Q: What does PBEsol on HSE06 geometries give for a pair made of C incorporated on the O sublattice and C incorporated on the O sublattice in HZO (Pc, #7) (polar orthorhombic phase, Hf and Zr in alternate (001) planes, charge +1, spin 1/2, on the O site with 2 Hf and 2 Zr at a mean 2.19 Å and the O site with 2 Hf and 2 Zr at a mean 2.19 Å, about C1 symmetry, nucleus: Zr with 6 O at 1.97 to 2.43 Å and 2 C at 2.28 to 2.32 Å, 2.28 Å from the atom with the most spin) (remark: not checked against measurements; this charge is never the stable one)?
A: The quadrupole interaction constant eQV_zz/h for zirconium-91 is 69.0 MHz.

Task: estimate the PBEsol on HSE06 geometries result for Ir on Zr's site in monoclinic ZrO2 (P21/c) (charge +1, spin 1, about C1 symmetry, nucleus: Zr with 7 O at 2.04 to 2.39 Å, 3.37 Å from the atom with the most spin) (remark: not checked against measurements; the ground state is unsure).
Answer: quadrupole interaction constant eQV_zz/h for zirconium-91 -28.8 MHz